formula & symmetry & system & theory & remark & result & lab value \\
\hline
Na2LiO9 & No. 44 & - & hybrid DFT (HSE06) & - & calculated band gap Eg 0.00 eV & - \\
YIn2ScN4 & No. 6 & - & hybrid DFT (HSE06) & - & ρ 5.548 g cm⁻³; average nearest-neighbor distance 2.136 Å; unit-cell edge length a 5.519 Å; b-axis length 3.622 Å; lattice parameter c 6.282 Å; β (conventional cell) 90.09 ° & - \\
ScMnAsO & No. 129 & - & r2SCAN+rVV10 & - & net magnetic moment μ 0.85 μB per atom & - \\
ferroelectric LiTaO3 & R3c & -1.5% uniaxial strain along [0001] & DFT (PBEsol) & - & calculated band gap Eg 3.83 eV & unstrained LiTaO3 (R3c): band gap = 4.7 eV \\
MoFe2ScN & P4/mmm & - & DFT (PBEsol) & - & average DOS within approximately ±0.4 eV of the Fermi level 0.927 states/eV per atom; highest spin magnetic moment among all atomic sites 1.429 Bohr magnetons & - \\
PbSi5C6 & No. 25 & - & HISS & - & lowest q = 0 optical phonon frequency ν_opt (minus sign if imaginary) 120.8 cm⁻¹ & - \\
WMoSn & No. 139 & at 3 GPa & DFT (r2SCAN) & without LO-TO splitting & ω_max(Γ) 263 cm⁻¹ & - \\
SrAgO2 & No. 123 & - & WC & - & average DOS within approximately ±0.2 eV of the Fermi level 0.162 states/eV per atom; ⟨vF⟩ 7.980 10⁵ m/s & - \\
Y3AlO & No. 221 & - & hybrid DFT (HSE06) & - & average DOS within approximately ±0.4 eV of the Fermi level 0.519 states/eV per atom & - \\
Nb3N & No. 187 & on the lattice of Re3N & rMS-RPBEl & - & average DOS within approximately ±0.2 eV of the Fermi level 0.730 states/eV per atom; ⟨vF⟩ 4.026 10⁵ m/s & - \\
ordered AlAs0.4P0.6 & No. 160 & -0.75% biaxial strain in the (0001) plane & DD-r2SCANH & - & calculated band gap Eg 2.18 eV & - \\
Sc4TiC4 & No. 87 & - & DFT (PBEsol) & - & heat of formation -0.46 eV per atom & - \\
Mg2GeO4 & Imma & - & r2SCAN+D3(BJ) & - & calculated band gap Eg 3.85 eV & Mg2GeO4 (spinel, Fd-3m): optical gap = 5.1 eV (film, spectroscopic ellipsometry) \\
NbW6 & R-3m & - & DFT (r2SCAN) & - & ρ 17.57 g cm⁻³; average nearest-neighbor distance 2.737 Å; unit-cell edge length a 4.502 Å; lattice parameter c 19.32 Å; mean bond length between the Nb site and its 8 nearest neighbours 2.767 Å & - \\
Ta2Cu & I4/mmm & - & N12 & - & average DOS within approximately ±0.2 eV of the Fermi level 0.704 states/eV per atom; ⟨vF⟩ 5.048 10⁵ m/s & - \\
AuAg & No. 12 & - & DFT (r2SCAN) & - & average DOS within approximately ±0.4 eV of the Fermi level 0.252 states/eV per atom; maximum zone-centre vibrational frequency of the computational cell 152.4 cm⁻¹ & - \\
PoGa2Se4 & No. 87 & - & DFT (PBEsol) & - & θD from elastic constants 200.3 K & - \\
Ag2CdGeS4 & No. 121 & -2% uniaxial strain along [100] & hybrid DFT (HSE06) & - & lattice parameter c 11.87 Å; ρ 4.739 g cm⁻³; average nearest-neighbor distance 2.355 Å; shortest center-to-vertex distance in the S coordination polyhedron 2.232 Å; longest S bond length in the first coordination shell 2.563 Å; avg. transverse strain εT 0.820 % & unstrained Ag2CdGeS4 (orthorhombic): density = 4.827 g/cm³ (calculated from X-ray cell) \\
ordered Si0.125Ge0.875 & No. 115 & - & GFN1-xTB (tight binding) & - & lowest q = 0 optical phonon frequency ν_opt (minus sign if imaginary) 54.21 cm⁻¹ & - \\
CdBe4S2Se3 & No. 44 & -1.5% uniaxial strain along [010] & DFT-LDA & - & calculated lowest direct bandgap 1.857 eV & - \\
KCaSb & No. 129 & - & DFT (r2SCAN) & - & volume per atom 39.2 Å3/atom & - \\
Al2NP & No. 115 & -2.4% uniaxial strain along [100], other dimensions held & DFT (r2SCAN) & - & calculated band gap Eg 0.00 eV & - \\
ordered Mo2Si0.25Ge0.75 & No. 89 & - & r2SCAN-L & - & heat of formation 0.00 eV per atom & - \\
phosphorus & No. 38 & -1% biaxial strain in the (001) plane & mTASK & - & calculated lowest direct bandgap 2.038 eV & unstrained P (black phosphorus, Cmce): band gap = 0.3 eV (bulk) \\
Ir3Sn2Pb & No. 155 & - & PET-OMat-S (machine-learned potential) & without LO-TO splitting & ω_max(Γ) 181 cm⁻¹ & - \\
Mg2STe & R3m & +1.5% biaxial strain in the (0001) plane & hybrid DFT (HSE06) & - & calculated lowest direct bandgap 2.395 eV & - \\
Ga2AlAs2P & No. 8 & - & r2SCAN+D3(BJ) & doubtful & electron effective mass m* 0.19 m_0 & - \\
Ca2Mg3Cu & R-3m & - & OFR2 & - & volume per atom 24.3 Å3/atom & - \\
Li2Al2SSe3 & C2 & - & DFT (PBEsol) & - & volume per atom 22.0 Å3/atom & - \\
L12 TiCo3 & - & - & MEAM (force field) & - & lowest q = 0 optical phonon frequency ν_opt (minus sign if imaginary) 173.6 cm⁻¹ & - \\
Sc3S & No. 63 & - & DFT-LDA & - & average DOS within approximately ±0.2 eV of the Fermi level 0.920 states/eV per atom & - \\
PdAuO2 & No. 166 & - & PBEsol+DMFT & - & largest local d moment surviving at long times in the paramagnet 0.058 Bohr magnetons; largest instantaneous d-shell magnetic moment 0.691 Bohr magnetons & - \\